HfZrO4 in Pc, W on Hf's site next to a vacancy of Zr, polar orthorhombic phase, Hf and Zr in alternate (001) planes, charge -1, spin 1/2, about C1 symmetry, nucleus: Zr with 7 O at 2.04 to 2.31 Å, 3.22 Å from the atom with the most spin by HSE (remark: this charge is never the stable one; the sign means little, as η is near 1) => quadrupole coupling eQVzz/h of ⁹¹Zr 15.8 MHz, field-gradient asymmetry η 0.95
monoclinic zirconium dioxide in P2<sub>1</sub>/c, no. 14, Ge–Si complex (Ge<sub>Zr</sub>–Si<sub>Zr</sub>), charge +1, spin 1/2, about C1 symmetry, nucleus: Zr with 7 O at 2.00 to 2.44 Å, 2.12 Å from the atom with the most spin by PBEsol on HSE06 geometries => quadrupole coupling eQVzz/h of ⁹¹Zr 41.1 MHz, net spin on the atom (in its Voronoi cell) -0.011 electrons